Within GFN1-xTB (tight binding), ordered Sn₀.₂₅Si₀.₂₅Ge₀.₅ (P4̄m2) (+1.2% strain applied along the [001] axis) is found to have a volume per atom of 26 Å³/atom.